DFT results

Within HSE06+D3, Pb₂HfO₆ (P2₁/c) is found to have a ΔEf of -1.75 eV atom⁻¹. BeGa₂Te₄ (I4̄) was studied in r²SCAN+rVV10, where its D_calc equals 5.52 g/cm3, its energy relative to competing phases equals -8 meV per atom and its cohesive energy (E_coh) equals 3.26 eV atom⁻¹. Within r²SCAN+rVV10, the (11-20) surface of Pb3Mg4TiO12 (R3) is found to have an ionization potential (semilocal DFT) of 7.62 eV and a χ (semilocal DFT) of 5.63 eV. Mg2AlTaO6 (R3) was studied in r2SCAN meta-GGA, where its total magnetic moment per atom equals 0.00 μB per atom.